* a-CaMgSi<sub>2</sub>O<sub>6</sub>, one triplet O2 molecule, lowest-energy solute site in one amorphous cell, centred 2.03 Å from the nearest atom of the solute-free host, minimum solute–host separation r(O–O) = 2.62 Å: rev-vdW-DF2 on r2SCAN+rVV10 geometries (remark: not checked against measurements; a learned potential made the glass; bonds of the glass change; the search can miss sites where the gas takes an electron or reacts) solution energy (relative to the free gas, negative if bound) 0.57 eV
* amorphous InZnO_x (In/Zn = 1/1), Zn atom (bonded to 3 O; to 4 O without the defect; 2.32 Å from the defect) at an O vacancy (charge 0; the missing O was bonded to 1 In and 2 Zn; nearest metals Zn at 1.7 Å, In at 1.8 Å, Zn at 2.3 Å, Zn at 3.4 Å and Zn at 3.5 Å): LAK on r2SCAN geometries (remark: such values missed their lab check; a learned potential made the glass; the structure isn't a minimum in HSE06) ⁶⁷Zn quadrupole coupling C_Q (eQV_zz/h) 46.0 MHz
* Ru(C6H6)(chd) adsorbed on Al/Ru-terminated RuAl(110), chd: 1,3-cyclohexadiene: optB88-vdW//rev-vdW-DF2 (remark: the same calculation in rev-vdW-DF2 missed its lab check on binding energies) ΔG of adsorption at 200 °C and a pressure of 10 Pa, harmonic adsorbate model 0.24 eV, ΔG of adsorption at 300 °C and a pressure of 10 Pa, harmonic adsorbate model 0.51 eV, ΔG of adsorption at 400 °C and a pressure of 10 Pa, harmonic adsorbate model 0.78 eV
* amorphous InZnO_x (In/Zn = 2/1), Zn atom (bonded to 5 O; 3.63 Å from the defect) at an O vacancy (charge +2; the missing O was bonded to 4 In; nearest metals In at 2.4 Å, In at 2.4 Å, In at 2.7 Å, In at 2.9 Å and Zn at 3.6 Å): r2SCAN meta-GGA (remark: not checked against measurements; a learned potential made the glass; without the cell's charged background, about 0.2 eV higher per unit of positive charge; with the core hole its sign may differ) initial-state ΔBE(Zn 1s) vs. the Zn mean in the defect-free film 0.10 eV, initial-state chemical shift of the Zn 1s XPS binding energy from the same atom's defect-free value 0.10 eV
* monoclinic hafnium(IV) oxide [No. 14], indium–zirconium defect pair (InHf–ZrHf), charge +1, spin 1, about C1 symmetry, nucleus: O with 1 Zr at 2.04 Å and 2 Hf at 2.08 to 2.16 Å, 2.67 Å from the atom with the most spin: HSE06 hybrid DFT integrated p spin density inside the atomic PAW sphere 0.071 electrons
* α-gallium mononitride, boron–nitrogen defect pair (B<sub>Ga</sub>–N<sub>i</sub>), charge +2, Cs symmetry, local vibrational mode: the 2nd highest of 11: r2SCAN meta-GGA fraction of the mode's kinetic energy localized on the defect's B atom 0.66, squared amplitude of the normalised mass-weighted eigenvector on one N atom at a distance of 1.46 Å from the defect B 0.18, squared amplitude of the normalised mass-weighted eigenvector on one N atom at a distance of 1.47 Å from the defect B 0.14, angle of the mode eigenvector to the crystallographic c axis at the defect's boron atom 32 deg
* wurtzite AlN [P63mc], Hf on Al's site next to a vacancy of N, charge 0, spin 1, about Cs symmetry, nucleus: Al with 3 N at 1.89 to 1.92 Å, 2.84 Å from the atom with the most spin: HSE06 hybrid DFT (remark: the isotropic part lacks core polarization) ²⁷Al isotropic hyperfine coupling constant 82.2 MHz, ²⁷Al anisotropic hyperfine constant b (A∥ = a + 2b) 8.10 MHz
* substitutional beryllium on an tungsten site in a-WSi<sub>2</sub>, mean of the per-site values: r2SCAN meta-GGA (remark: not checked against measurements; a learned potential made the glass; sites were chosen for an easy hop of the host's atom) E<sub>m</sub> into a neighbouring V_W 0.72 eV